When HfPtO₄ (Imma) is calculated with r²SCAN, quasi-harmonic to first order, the average linear CTE at 300 K (r2SCAN) is 2.6 ppm/°C, the average linear thermal expansion coefficient from 300 to 1000 K calculated with r2SCAN is 4.0 ppm/°C, the r2SCAN-calculated mean Grüneisen constant at 300 K is 0.51 and the isochoric temperature derivative of pressure at 300 K from r2SCAN is 1.34 MPa/K.